First-principles data

α-alumina in No. 167, F_{O}, most stable geometry for each charge state / r²SCAN (remark: not checked against measurements) / lowest principal value of the elastic dipole (positive if it expands the crystal) (charge -1, Fermi level at the valence band top): 3.0 eV / middle principal value of the elastic dipole (positive if it expands the crystal) (charge -1, Fermi level at the valence band top): 12.2 eV / highest principal value of the elastic dipole (positive if it expands the crystal) (charge -1, Fermi level at the valence band top): 22.1 eV
cubic diamond (carbon), V_{C}-Ge_{C} complex, most stable geometry for each charge state / HSE / lowest principal value of the elastic dipole (positive if it expands the crystal) (charge -1, Fermi level at the valence band top): -15.0 eV / middle principal value of the elastic dipole (positive if it expands the crystal) (charge -1, Fermi level at the valence band top): 28.0 eV / highest principal value of the elastic dipole (positive if it expands the crystal) (charge -1, Fermi level at the valence band top): 34.3 eV
θ-TaN in P-6m2, vacancy of N / r²SCAN (remark: not checked against measurements) / lowest principal value of the elastic dipole (positive if it expands the crystal): -1.9 eV / middle principal value of the elastic dipole (positive if it expands the crystal): -1.9 eV / highest principal value of the elastic dipole (positive if it expands the crystal): 3.0 eV
ZB indium phosphide, V_{P}-As_{P} complex, in the lowest-energy configuration along its migration path / HSE (remark: a rival form or path lies close; the same calculation in r2SCAN missed its lab check) / lowest principal value of the elastic dipole (positive if it expands the crystal) (charge +1, Fermi level at the valence band top): -6.0 eV / middle principal value of the elastic dipole (positive if it expands the crystal) (charge +1, Fermi level at the valence band top): 1.0 eV / highest principal value of the elastic dipole (positive if it expands the crystal) (charge +1, Fermi level at the valence band top): 2.4 eV